Computed values

At the r²SCAN level, MgNiSi [Pnma, #62] shows a states at the Fermi level of 0.36 per eV per atom.

At the r²SCAN level, IrCuZn [C2/m, #12] shows a states at the Fermi level of 0.38 per eV per atom.

According to r²SCAN, FeCo [P3̄m1, #164] has a states at the Fermi level of 0.42 per eV per atom.

According to r²SCAN, Nb₆PtCu [Pm3̄, #200] has a states at the Fermi level of 1.19 per eV per atom.

At the r²SCAN level, LiNiPa₂S₅ [Cmc2₁, #36] shows a states at the Fermi level of 0.47 per eV per atom.

At the r²SCAN level, Sr2GaGe [P21/m] shows a states at the Fermi level of 0.51 per eV per atom.

According to r²SCAN, La₃FeGa₃Ge₂ [P6̄2m, #189] has a states at the Fermi level of 0.24 per eV per atom.

According to r2SCAN+rVV10, SrZn₃Sb₃ [P6₃/m, #176] has a states at the Fermi level of 0.35 per eV per atom.

At the r²SCAN level, Sr2Cu4AgGe3 [P-4m2] shows a states at the Fermi level of 0.36 per eV per atom.

At the r²SCAN level, Sc₂AlGe₂ [Immm, #71] shows a states at the Fermi level of 0.47 per eV per atom.

At the r²SCAN level, LiAgAl [P3m1] shows a states at the Fermi level of 0.21 per eV per atom.

According to r²SCAN, VMoRu2 [P4/mmm] has a states at the Fermi level of 0.54 per eV per atom.

According to r²SCAN, MnRuPdGa [F4̄3m, #216] has a states at the Fermi level of 0.54 per eV per atom.

According to r²SCAN, Ba₂Au₆ZnBi [C2/m, #12] has a states at the Fermi level of 0.32 per eV per atom.

According to r²SCAN, La₃Fe [Cmcm, #63] has a states at the Fermi level of 0.93 per eV per atom.

At the r2SCAN+rVV10 level, PaHSeI [R3m] shows a states at the Fermi level of 0.47 per eV per atom.